When an O atom (bonded to 2 In and 2 Zn; 3.28 Å from the defect) at interstitial H (charge +1; as a hydroxyl; nearest metals Zn at 2.4 Å, Zn at 2.4 Å, Zn at 2.5 Å, Zn at 2.6 Å and In at 2.6 Å) in amorphous InZnO_x (In/Zn = 1/2) is calculated with LAK on r²SCAN geometries (remark: such values missed their lab check; a learned potential made the glass; the sign means little, as η is near 1), the C_Q(¹⁷O) is -1.47 MHz.
We ran LAK on r²SCAN geometries on an O atom (bonded to 3 Ga at 1.84 to 1.88 Å) in amorphous GaZnO_x (Ga/Zn = 5/1) (defect-free, quenched sample 6) (remark: such values missed their lab check; a learned potential made the glass) and found that its C_Q(¹⁷O) is 5.08 MHz.
When an O atom (bonded to 2 In and 1 Ga; 2.80 Å from the defect) at an O vacancy holding two H (charge +2; as one H on metal and a hydroxyl; the missing O was bonded to 2 In and 2 Zn; nearest metals In at 2.1 Å, In at 2.2 Å, Zn at 2.6 Å, Zn at 3.1 Å and Zn at 3.2 Å) in amorphous indium gallium zinc oxide with an atomic ratio of In:Ga:Zn = 2:1:3 is calculated with LAK on r²SCAN geometries (remark: such values missed their lab check; a learned potential made the glass), the C_Q(¹⁷O) is 3.38 MHz.
We ran LAK on r²SCAN geometries on an O atom (bonded to 4 Zn at 1.96 to 2.09 Å) in amorphous GaZnO_x (Ga/Zn = 1/2) (defect-free, quenched sample 3) (remark: such values missed their lab check; a learned potential made the glass) and found that its C_Q(¹⁷O) is -1.39 MHz.